Simulation summary

crystal, space group, system, theory, remark, result
amorphous Ga2O3, -, "Ga atom (neighbours O at 1.83, 1.85, 1.92 and 1.97 Å; nearest metal Ga at 2.85 Å; 4.82 Å from the defect) at an O vacancy holding one H (charge 0; as H on metal; the missing O was bonded to 3 Ga; nearest metals Ga at 1.9 Å, Ga at 2.0 Å, Ga at 2.4 Å, Ga at 3.4 Å and Ga at 3.6 Å)", HSE06 on r2SCAN geometries, not checked against measurements; a learned potential made the glass; it may ionize in a larger cell; this method's Ga and In couplings were 30 to 70% too small in two measured radicals; the isotropic part lacks core polarization; this form is never the stable one in HSE06, a_iso for ⁶⁹Ga 360 MHz; smallest-magnitude principal value of the ⁶⁹Ga hyperfine tensor 355 MHz; ⁶⁹Ga HFC tensor principal value of intermediate magnitude 356 MHz; largest-magnitude principal component of the gallium-69 hyperfine interaction 370 MHz
3C-silicon carbide, -, "substitutional germanium impurity at the carbon site (GeC), charge +2, 2 unpaired electrons, no free-carrier scattering, 1e20 defects/cm³", r2SCAN + T-matrix and Boltzmann transport, "this method missed its lab check on dopants that give free carriers; leaves out scattering by the defect's spin or reorientation; may not be converged in the phonon mesh; rough, as its electronic state depends on the k-points", κ_lat at 300 K with the defects modeled as pure mass disorder 239 W/(m K)
Al segregant at the O-terminated Rh(111)/SiO2(0001) coincidence interface (SiO2 as α-quartz), -, "one solute atom per 0.81 nm², matched at 13:4 surface cells, rotated by 13.9°, SiO2 strained by -1.5% and -1.5%", r²SCAN, "not checked against measurements; an idealized interface, with no sites tried inside the SiO2; a lower, rearranged form isn't counted", "ΔE_seg for the most stable segregation site, bulk Rh substitutional reference (negative = attractive) -1.99 eV"
hydrogen-terminated diamond (111) surface with one H on each surface C, -, "band of the antisymmetric C-H stretch of CH3 bonded to Si (6 modes per cell) at the reacting site after the step C-H* + SiMe3(NMe2) → C-SiMe3* + HNMe2, 0.9 nm² cell", GGA-PBEsol, the product may have lower forms, intensity-weighted average harmonic wavenumber 3021 cm⁻¹
O at the Σ27 (115)[1-10] symmetric tilt grain boundary in fcc Cu, -, one solute atom per 1.00 nm², r²SCAN, only its sign was checked against measurements, "free-surface minus interface segregation energy per solute atom (Rice-Wang, negative = embrittling), with the most stable site on either fracture surface -1.51 eV; work of separation with solute minus that without, per area (solute at the most stable site of either fracture surface) -0.24 J/m2"
a-In–Ga–Zn–O with cation ratio In:Ga:Zn = 1:1:4, -, "Ga atom (neighbours O at 1.79, 1.87, 1.87 and 1.90 Å; nearest metal Ga at 3.03 Å; 4.38 Å from the defect) at an O vacancy (charge +1; the missing O was bonded to 1 In, 1 Ga and 2 Zn; nearest metals Ga at 1.8 Å, Zn at 2.2 Å, In at 2.5 Å, Zn at 2.6 Å and Zn at 3.2 Å)", r²SCAN, a learned potential made the glass; this form is never the stable one in HSE06, l = 0 component of the spin population in the atom's PAW augmentation sphere 0.006 electrons; p-electron spin moment of the atom within its PAW sphere 0.006 electrons; on-site d spin population (PAW sphere) 0.002 electrons
"Si3H8/HfSi(210) adsorption system (Si-terminated surface, crystal axes chosen so that b < c < a)", -, -, rev-vdW-DF2, this method missed its lab check; an adsorbate has partly split, energy of adsorption (negative = exothermic) -2.54 eV; energy of formation from SiH4(g) and H2(g) -2.38 eV
freestanding 2H-phase WSe2 monolayer with one W atom replaced by Nb under 4% in-plane biaxial tension, -, -, HSE, "such sites, shapes and spins missed their lab check", nearest-neighbor Nb–Se distance in charge state -1 2.60 Å; Bader charge of the Nb atom in charge state -1 1.52 e
Cl_i in a-In-Ga-Zn-O (In:Ga:Zn = 1:3:2), -, "Fermi level at the conduction band minimum, against ½Cl2", DD-PBE0, a learned potential made the glass; not checked against measurements, site-to-site variation (standard deviation) of ΔHf for the defect with charge -1 0.37 eV
c-silicon, -, "substitutional yttrium atom (YSi), in its lowest form at each charge", HSE, -, "lowest diagonal component of the elastic dipole tensor in its principal axes, for charge state -1 and a Fermi level at the valence band edge (positive if it swells the crystal) 4.2 eV; middle principal elastic dipole moment at charge -1, Fermi level at VBM (sign convention: positive expands the crystal) 6.6 eV; largest elastic dipole eigenvalue at charge -1, Fermi energy at the valence-band maximum (positive if the lattice expands) 6.6 eV"
La-doped polar orthorhombic ZrO2 (Pca2₁) with La on 6.25% of cation sites and charge-compensating vacancies on 1.56% of O sites, -, "stress-free, one quasi-random Zr30La2O63 cell, lowest unconstrained path found for polarization reversal in 32 formula units", HSE06 on r2SCAN+rVV10 geometries, not checked against measurements, "energy barrier to polarisation reversal, ΔEb 27.3 meV per formula unit"
low-density a-InGaZnO4 model with ρ = 4.75 g·cm⁻³, -, "O atom (bonded to 3 Ga; 3.64 Å from the defect) at interstitial H (charge +1; as a hydroxyl; nearest metals Ga at 2.5 Å, Ga at 2.7 Å, In at 2.8 Å, Ga at 3.3 Å and Ga at 3.9 Å)", r²SCAN, such values missed their lab check; a learned potential made the glass; includes a lasting rearrangement of the glass, ¹⁷O quadrupolar coupling constant C_Q 5.78 MHz; η (EFG) 0.02
"H atom transfer from adsorbed CHCHC to the Al-terminated Al3Ti(110) surface, leaving CCHC*", -, -, RPBE//rev-vdW-DF2, -, activation energy (Ea) relative to the adsorbed reactant state 1.18 eV
the gas-phase dissociative ionization e⁻ + RuH(PF3) → Ru(PF3) + H⁺ + 2 e⁻, -, -, r2SCAN-D4//ωB97X-D3(BJ), not checked against measurements, 0 K thermochemical limit for the reaction 16.47 eV
amorphous In-Zn mixed oxide with a molar In-to-Zn ratio of 1:3, -, "In atom (bonded to 6 O; to 5 O without the defect; 3.85 Å from the defect) at an O vacancy holding one H (charge +1; as H on metal; the missing O was bonded to 1 In and 3 Zn; nearest metals Zn at 1.9 Å, Zn at 2.0 Å, In at 2.3 Å, Zn at 2.4 Å and Zn at 3.1 Å)", r²SCAN, "such values missed their lab check, which had only other elements; a learned potential made the glass", ¹¹⁵In quadrupolar coupling constant C_Q 268 MHz; η (EFG) 0.43
elementary step IrH* + H* → H2* + Ir* on IrSi(011) with Si termination (axis order b < a < c), -, -, harmonic transition-state theory on RPBE//rev-vdW-DF2, "a stray imaginary mode, so a lower structure may lie near; a lower minimum lies just before the saddle; no saddle was found on the path", log10 of the forward reaction rate per site in s⁻¹ at unit coverages and 200 °C 8.1; log10 of the forward reaction rate per site in s⁻¹ at unit coverages and 300 °C 9.6; log10 of the forward reaction rate per site in s⁻¹ at unit coverages and 400 °C 10.7
Σ5 (001) twist grain boundary in fcc Rh, -, -, r²SCAN, this method missed its lab check, GBE 1.203 J/m2; area-normalized excess volume 0.25 Å
neutral H atom interacting with a second neutral H atom in vacuum, -, "lowest electronic state found, relative to the separate atoms", scalar-relativistic ωB97M-V, not checked against measurements, interatomic potential energy U(r) at r = 0.05 Å 236.8 eV; interatomic potential energy U(r) at r = 0.07 Å 155.1 eV; interatomic potential energy U(r) at r = 0.1 Å 94.59 eV; interatomic potential energy U(r) at r = 0.125 Å 66.88 eV; interatomic potential energy U(r) at r = 0.15 Å 48.85 eV; interatomic potential energy U(r) at r = 0.2 Å 27.28 eV
MoOI2 on Mo(111), -, -, r2SCAN+rVV10//rev-vdW-DF2, the same calculation in rev-vdW-DF2 missed its lab check; a bond is so stretched that an adsorbate may be little more than its pieces, energy of adsorption (negative = exothermic) -7.73 eV; formation energy w.r.t. Mo(s) + HI(g) + H2O(g) + H2(g) -6.93 eV
cubic nickel disilicide, "Fm-3m, cubic", "(331) slab, outer planes as cut: Si/Ni/Si/Si at depths of 0.0/0.3/0.6/1.2 Å", RPBE//rev-vdW-DF2, not checked against measurements, surface formation energy 1.0 J/m2
InAs (F-43m) with Si on 3.7% of the In sites (6.6×10²⁰ cm⁻³), -, "periodic array of neutral dopants, at the undoped r2SCAN+rVV10 lattice, no spin-orbit coupling", r²SCAN, not checked against measurements, electron Fermi energy (EF − Ec) from the unperturbed host band structure at the same carrier concentration 1.344 eV; density of states at EF with the host bands unperturbed and EF shifted to give the same electron concentration 3.5e+21 per eV per cm³
amorphous MoO3 with 4.1 OH per nm² (a model of molybdenum's native oxide) versus amorphous SiO2 with 4.1 OH per nm², -, "initial uptake of tricarbonyl(trimethylenemethane)ruthenium after the inhibitor 3-hexyne (100 Pa; a full layer wherever it stays), precursor at 10 Pa", transition-state theory on optB88-vdW//r2SCAN+rVV10 (no better than guessing on published processes), "r2SCAN+rVV10 missed its lab check on sticking probabilities; first steps on ideal surfaces, not a film's selectivity; one patch of a glass that a learned potential made; the reference surface relaxed to a lower form; the slab has a lower form; this approach missed its lab check on selectivity; uptake on oxidised Mo is rough", "decades of uptake selectivity, oxidised Mo over SiO2, at 150 °C -14.1"
SiO2 in the amorphous state, -, one Xe atom, transition-state theory on rev-vdW-DF2 on r2SCAN+rVV10 geometries, not checked against measurements; a learned potential made the glass; uncertain by an order of magnitude or more; a real film may be far more permeable, common logarithm of the infinite-dilution permeability in mol m⁻¹ s⁻¹ Pa⁻¹ at T = 25 °C (median of 5 supercells) -57.3; common logarithm of the infinite-dilution permeability in mol m⁻¹ s⁻¹ Pa⁻¹ at T = 200 °C (median of 5 supercells) -41.5; common logarithm of the infinite-dilution permeability in mol m⁻¹ s⁻¹ Pa⁻¹ at T = 400 °C (median of 5 supercells) -33.5; common logarithm of the infinite-dilution permeability in mol m⁻¹ s⁻¹ Pa⁻¹ at T = 900 °C (median of 5 supercells) -25.4
cubic indium oxide, -, "substitutional sulfur impurity at the oxygen site (SO), net spin 0 μB at charge +4 and 1 μB at charge +3, in a metastable form at charge +4", DD-r2SCAN, the same atoms are lower as another defect; one charge is never the lowest (negative U); one vibration describes it poorly; from an extrapolated curve; such values missed their lab check, "SHR in charge state +4, from the geometry of charge state +3 45; SHR in charge state +3, from the geometry of charge state +4 120"
gaseous CH2CHI, -, -, PBE0-D3(BJ), -, electric dipole moment 1.32 D; E_HOMO -7.10 eV; calculated H-L gap 6.37 eV; zero-point energy (ZPE) 109.7 kJ mol⁻¹; standard molar entropy at 298 K 283 J/(mol K)
(110) MgF2, -, "reaction Mg(acac)* + F* → Mg vacancy + MgF(acac)(g) at a top Mg atom (originally bonded to 5 F), 1.58 nm² cell", rev-vdW-DF2//r2SCAN+rVV10, not checked against measurements, energy required for desorption of the etch product 4.89 eV
"wurtzite CdS, 180° domain wall, (21-30) wall plane", -, "an IDB* with a kink every 2½ cells, whose step moves those kinks", r2SCAN+rVV10, not checked against measurements; small changes of the gap are unreliable, "calculated band-gap energy (of a single domain, on the supercell's k-mesh) 1.6 eV; calculated band-gap energy (with the walls, on the supercell's k-mesh) 1.6 eV; valence band maximum relative to that of a single domain 0.01 eV; conduction band edge relative to a single domain's 0.03 eV"
polar orthorhombic (Pca21) HfO2 with La on 3.12% of the cation sites and F on 1.56% of the anion sites, -, "stress-free, one quasi-random Hf31LaO63F cell, uniform polarization reversal through the tetragonal structure", GGA-PBEsol, not checked against measurements; the tetragonal structure is distorted, "energy barrier to polarisation reversal, ΔEb 81.5 meV per formula unit; end-point energy difference of the switching path (final minus initial) at fixed dopant arrangement 7.9 meV per formula unit; spontaneous polarization Ps (half the switched charge along c) 52.5 μC cm⁻²"
tetragonal dimolybdenum nitride, "I41/amd, tetragonal", "molybdenum diffusion via vacancies, self-diffusion, rich limits set by the pure elements or spontaneous vacancies, ignoring other compounds", r²SCAN, "this method missed its lab check; the host's order may not be its lowest; the perfect host can distort, which makes this less sure; a lower path may be missing; diffusion in real samples may be far faster", "activation energy of diffusion with equilibrium vacancies, Mo-rich 2.54 eV; activation energy of diffusion with equilibrium vacancies, N-rich 2.52 eV"
polar orthorhombic (Pca21) Hf0.5Zr0.5O2 with S on 6.25% of the anion sites, -, "stress-free, one quasi-random Hf16Zr16O60S4 cell", DFT-LDA, not checked against measurements, average high-frequency dielectric constant ε∞ 5.84
an O vacancy near the interface of Al2O3 on Al0.25Ga0.75N(0001), -, "2.9 Å into the amorphous Al2O3 from interface 2, the N face, (000-1), of Al0.25Ga0.75N against Al2O3, at a site bonded to 3 Al, Fermi level at the VBM of Al0.25Ga0.75N, against O2 molecules", HSE, one site in one model; not checked against measurements, formation energy (q = +1) 4.12 eV; formation energy (q = 0) 5.70 eV
a-In–Ga–Zn–O with cation ratio In:Ga:Zn = 10:1:1, -, "In atom (bonded to 6 O; 3.76 Å from the defect) at interstitial H (charge -1; as H on metal; nearest metals In at 1.9 Å, In at 2.2 Å, In at 2.5 Å, In at 3.4 Å and In at 3.6 Å)", r²SCAN, "not checked against measurements; a learned potential made the glass; usually not the lowest form at this charge; includes a lasting rearrangement of the glass; without the cell's charged background, about 0.2 eV higher per unit of positive charge; with the core hole its sign may differ", In 1s XPS binding energy shift (initial-state approximation) referenced to the mean of all In sites in the defect-free film -0.08 eV; initial-state ΔBE(In 1s) vs. the same atom without the defect 0.10 eV